We ran PBE on hexagonal Ga₂Eu (P6/mmm, no. 191) and found that its formation energy is -0.56 eV/atom.
When triclinic lutetium tantalate (LuTaO₄) (P-1, no. 2) is calculated with PBEsol, the formation energy is -3.27 eV/atom.